* otherwise H-terminated Si(110), reaction Al(CH3)3(g) → Al(CH3)2* + CH3* (dissociative adsorption) at two bonded surface atoms (bare Si and bare Si), 1.25 nm² slab cell: HSE06-D3(BJ)//r2SCAN+rVV10 with a ωB97M-V cluster correction (remark: r2SCAN+rVV10 missed its lab check on barriers; a barrierless path may exist; the saddle may be that of another motion) activation barrier (from the adsorbed state) 0.00 eV, transition-state energy (relative to the separated reactants) -0.83 eV, reverse barrier 1.85 eV
* iodine transfer from adsorbed MoOI$_{3}$ to the Si-terminated (10-11) surface of hexagonal MoSi$_{2}$ to form adsorbed MoOI$_{2}$: rev-vdW-DF2 (remark: this method puts whole depositions too far uphill; the surface itself rearranges) reaction energy (each species adsorbed separately) -0.85 eV
* hexafluorobutadiene adsorbed on Ir(111), with a quarter layer of O in fcc hollows (2×2), coverage 0.98 per nm², reacted: split into F (on Ir) and C4F5 (on Ir and O), 1 C-F bond opened: rev-vdW-DF2 (remark: not checked against measurements; other products may be lower) reactive adsorption energy from the gas (negative if exothermic) -2.95 eV
* interstitial H in amorphous Ga-Zn oxide (Ga:Zn = 5:1), mean over sites: r2SCAN + transition-state theory (remark: a learned potential made the glass; not checked against measurements) log10 of the lowest-barrier hop's rate per second (charge -1, H moves among the metals, at 100 °C) 2.3, log10 of the lowest-barrier hop's rate per second (charge -1, H moves among the metals, at 250 °C) 5.4, log10 of the lowest-barrier hop's rate per second (charge -1, H moves among the metals, at 400 °C) 7.1
* Hhfac adsorbed on Ru(0001), Hhfac: hexafluoroacetylacetone (enol): detailed balance with unit sticking on rev-vdW-DF2 (remark: this method missed its lab check on binding energies) log10 of the desorption rate constant in s⁻¹ (200 °C) -4.7, log10 of the desorption rate constant in s⁻¹ (300 °C) -0.5, log10 of the desorption rate constant in s⁻¹ (400 °C) 2.4
* zinc-blende AlAs in F-43m, P on As's site, in the growth that favours it most, with chemical potentials relative to the elements of -0.24 eV for P and 0 eV for As: r2SCAN with HSE06 band edges (remark: not checked against measurements) formation energy with Fermi level at valence band top (charge 0) 0.04 eV, formation energy with Fermi level in mid gap 0.04 eV
* a free-standing (100) film of 6 cation layers cut from polar orthorhombic (Pca21) Hf0.5Zr0.5O2, polar axis c, Hf and Zr in alternate planes, with 1 NH3 taken up on each face per 26 Å² cell: HSE06 on r2SCAN+rVV10 geometries (remark: not checked against measurements) surface energy (mean of both faces, relative to the crystal and free NH3 at 0 K) 0.84 J/m2, energy relative to the bulk monoclinic (P21/c) phase and free NH3 at 0 K 290.1 meV per cation, energy of the crystal that it was cut from relative to the bulk monoclinic (P21/c) phase 66.5 meV per cation, energy change from the bare film (per NH3 taken up, negative if favorable) -0.964 eV
* Ag in Fm-3m, No. 225, substitutional Li on the Ag site at the maximum of the generalized stacking fault energy (GSFE) curve for 1/6[11-2] slip on the (111) plane: PBEsol on r2SCAN geometries (remark: not checked against measurements) segregation energy (on the site nearest the fault plane, negative if bound) -0.004 eV, segregation energy (on the lowest site near the fault, negative if bound) -0.001 eV
* amorphous mixed oxide of indium, gallium and zinc in the atomic proportions 1:1:2, O atom (of a hydroxyl; neighbours Zn at 2.13 Å (which has 4 O), In at 2.17 Å (5 O), In at 2.39 Å (5 O); H at 1.018 Å; 1.02 Å from the defect) at interstitial H (charge +1; as a hydroxyl; nearest metals In at 2.5 Å, Zn at 2.5 Å, In at 2.7 Å, In at 2.7 Å and Zn at 2.7 Å): LAK on r2SCAN geometries (remark: such values missed their lab check; a learned potential made the glass) quadrupole coupling C_Q of ¹⁷O -3.02 MHz, field-gradient asymmetry η 0.18
* an extra La atom in amorphous AlN, charge +3, Fermi level at mid-gap, mean over cells' lowest sites: DD-PBE0 on r2SCAN geometries (remark: not checked against measurements; a learned potential made the glass; the glass settled further in some cells) solution energy (against a free La atom) -4.28 eV
* amorphous In-Ga-Zn oxide (In:Ga:Zn = 2:1:2), 28 In atoms, defect-free, quenched sample 2: DFT-r2SCAN (remark: not checked against measurements; a learned potential made the glass) standard deviation over atoms of the initial-state In 1s shift 0.29 eV, lowest initial-state In 1s binding-energy shift (relative to their mean) -0.60 eV, highest initial-state In 1s binding-energy shift (relative to their mean) 0.51 eV
* Hf2Si in I4/mcm, Cl on Si's site: RPBE + defect scattering theory (remark: not checked against measurements) residual resistivity in the dilute limit (averaged over directions) 15.8 μΩ cm per at.%
* amorphous Ga2O3, O atom (bonded to 3 Ga; 2.61 Å from the defect) at interstitial H (charge -1; as H on metal; nearest metals Ga at 1.6 Å, Ga at 2.0 Å, Ga at 2.7 Å, Ga at 2.8 Å and Ga at 3.2 Å): HSE06 on r2SCAN geometries (remark: such values missed their lab check; a learned potential made the glass; usually not the lowest form at this charge) quadrupole coupling C_Q of ¹⁷O 7.20 MHz
* bcc Mo(110) / Lu-terminated CrB-type LuSi(010) junction, stacking from bottom to top, 9:4 coincidence cell, strain ≤ 1.5%, close-packed rows rotated by 19° from one crystal to the next: DFT-r2SCAN (remark: an idealized interface) interlayer spacing (between the lower Mo and the upper LuSi) 2.45 Å, shortest Mo-Si distance (between the lower Mo and the upper LuSi) 2.56 Å, shortest Mo-Lu distance (between the lower Mo and the upper LuSi) 2.66 Å
* cubic diamond (C), boron–nitrogen defect pair (B$_{C}$–N$_{C}$), ground-state structure at each charge state q: DFT-r2SCAN transition level above valence band (0/-1) 4.10 eV, pressure coefficient of the transition level's height above the valence band (0/-1) 13 meV/GPa, pressure coefficient of the transition level's depth below the conduction band (0/-1) -7 meV/GPa
* gas-phase dissociation Hdmpd⁺ → dmpd + H⁺, parent molecule: 2,4-dimethyl-1,3-pentadiene, dmpd: 2,4-dimethylpentadienyl radical: ωB97M-V//ωB97X-D3(BJ) (remark: not checked against measurements) dissociation energy at 0 K 9.19 eV
* Si–O bond cleavage in Si(OH)F$_{2}$-OSiH$_{3}$ (a cluster model of SiO$_{2}$) by NH$_{2}$O⁻ in aqueous solution, plus 3 explicit H2O, etchant conc. 1 M, proceeding associatively: ωB97M-V/SMD//B3LYP-D4 (remark: this method missed its lab check) Gibbs energy barrier at 25 °C (largest rise from the reactants or any minimum reached first) 74.1 kJ/mol, log10 of the Eyring rate per bond in s⁻¹ (25 °C, 1 mol/L of etchant) -0.2
* interstitial H in non-crystalline Ga-Zn oxide of metal ratio Ga:Zn = 2:1, sample #6 (168 atoms), Fermi level at the CBM, relative to ½H$_{2}$: HISS (remark: a learned potential made the glass; the activation energy is too high, to judge by measurements) lowest formation energy plus long-range migration barrier (charge +1) 1.58 eV
* zincblende SiGe, hafnium at the silicon position, chemically ordered alloy, most stable configuration at every charge state: DFT-HSE06 (remark: not checked against measurements) isotropic principal value of the elastic dipole (positive if it expands the crystal) (charge 0) 8.3 eV
* clean (110) surface of molybdenum, surface Mo atom (bonded to 10 Mo, and to Zn of the adsorbate; level with the adsorbate-free surface's top heavy atom; one of 4 alike) beside the adsorbed product of the step ZnEt* → Zn* + Et* (earlier: ZnEt2 dissociates at its bond to Et), adsorbed at an areal density of 0.89/nm²: r2SCAN+rVV10 (remark: the product may have lower forms) shortest bond length Mo-Mo 2.64 Å, longest bond length Mo-Mo 3.26 Å, bond length Mo-Zn (to the adsorbate) 2.57 Å
* a-InGaZnO$_{4}$ cooled at a rate of 3 × 10¹² K/s, Zn atom (bonded to 4 O at 1.97 to 2.07 Å), defect-free, melt-quenched sample 1: r2SCAN with semicore states (remark: such values missed their lab check; a learned potential made the glass) quadrupole coupling C_Q of ⁶⁷Zn -16.3 MHz
* amorphous In$_{2}$O$_{3}$, O atom (bonded to 4 In at 2.12 to 2.40 Å), defect-free, melt-quenched sample 3: r2SCAN with semicore states (remark: such values missed their lab check; a learned potential made the glass) quadrupole coupling C_Q of ¹⁷O -2.51 MHz
* rutile-phase TiO$_{2}$ containing 2 Al in place of Ti and 1 vacant O site per 16 formula units, lowest arrangement found, (100) film at 0% biaxial strain, space group Cm, the ideal rutile cell's axes, single domain at 0 K and fixed strain: DFT-PBEsol (remark: the same calculation in r2SCAN+rVV10 missed its lab check; functionals give different space groups; undoped rutile TiO2 comes out much too soft) lowest principal static permittivity 71.1, middle principal static permittivity 153, highest principal static permittivity 283
* gas-phase dissociative ionization e⁻ + SiF3(OSiMe3) → SiF2(OSiMe3) + F⁺ + 2 e⁻: ωB97M-V//ωB97X-D3(BJ) (remark: not checked against measurements) thermochemical threshold energy at 0 K 24.52 eV
* Ti(CH3CH(CH3)O)(CH3C(CH3)O) adsorbed on Al-terminated γ-TiAl(110): rev-vdW-DF2 longest C-O bond length within the adsorbate 1.47 Å, longest Ti-C bond length within the adsorbate 2.56 Å
* unsupported (110) nanosheet comprising 8 cationic layers of orthorhombic Pca21-HfO$_{2}$, polar c axis, coverage of 4 H$_{2}$O per 36 Å² on each face: one-shot HSE06 on r2SCAN+rVV10 orbitals and geometries (remark: not checked against measurements) energy relative to the bulk monoclinic (P21/c) phase and free H2O at 0 K -68.6 meV per cation, energy of the crystal that it was cut from relative to the bulk monoclinic (P21/c) phase 71.9 meV per cation
* gas-phase reaction Mo(CO)5 + HOSiH2OSiH2OH → MoH(OSiH2OSiH2OH)(CO)5, second reactant: a molecular model of a pair of neighbouring silanols; surface modeled: silica: transition-state theory with Eckart tunneling on ωB97M-V//ωB97X-D3(BJ) (remark: not checked against measurements; a proton relay through the neighboring OH wasn't searched, and can be far lower) log10 of the rate constant in cm³ molecule⁻¹ s⁻¹ (100 °C, high-pressure limit) -24.7, log10 of the rate constant in cm³ molecule⁻¹ s⁻¹ (200 °C, high-pressure limit) -22.8, log10 of the rate constant in cm³ molecule⁻¹ s⁻¹ (300 °C, high-pressure limit) -21.5, log10 of the rate constant in cm³ molecule⁻¹ s⁻¹ (400 °C, high-pressure limit) -20.6
* gaseous MoO2I2, name: diiododioxomolybdenum: binary-encounter-Bethe (BEB) theory on Hartree-Fock orbitals with an ωB97M-V threshold (remark: not checked against measurements; Hartree-Fock's electronic state may differ from DFT's) total electron-impact ionization cross section at 70 eV 15.1 Å², total electron-impact ionization cross section at 100 eV 14.5 Å², total electron-impact ionization cross section at 200 eV 11.4 Å², total electron-impact ionization cross section at 500 eV 6.67 Å², total electron-impact ionization cross section at 1000 eV 4.05 Å²
* bare Ta(110), ordered monolayer of the carboxylic acid C5H10O2 (R-COOH → RCOO* + ½ H2, R = butyl): BEEF-vdW on rev-vdW-DF2 geometries (remark: not checked against measurements; a small difference, which magnifies errors; at one density or more, a carboxylate has bent over, and binds through its carbon too) reaction energy per added molecule (on going from 3.72 to 4.35 per nm², negative if favourable) -4.4 eV, reaction energy per added molecule (on going from 4.35 to 5.21 per nm², negative if favourable) -0.1 eV
* gas-phase reaction e + CF$_{3}$SH → CF$_{3}$S + H⁺ + 2e, parent molecule: trifluoromethanethiol: CCSD(T)//ωB97X-D3(BJ) (remark: not checked against measurements) thermochemical threshold energy at 0 K 17.45 eV
* the gas-phase dissociative ionization e⁻ + C2HF3 → C2F3⁺ + H + 2 e⁻, parent molecule: trifluoroethylene: B2GP-PLYP-D3(BJ)//ωB97X-D3(BJ) (remark: this method's mean absolute error is over its lab check's limit; a ground state's spin is unsure) thermochemical threshold energy at 0 K 14.91 eV
* AlN in P63mc, wurtzite structure, in biaxial tension in (10-10), equal strains in the plane, free along its normal: DFT-r2SCAN volume change (at 0.8% biaxial strain) 1.1 %, volume change (at 2% biaxial strain) 2.9 %, volume change (at 4% biaxial strain) 5.8 %, volume change (at 6% biaxial strain) 8.8 %, volume change (at 8% biaxial strain) 11.9 %, volume change (at 10% biaxial strain) 15.1 %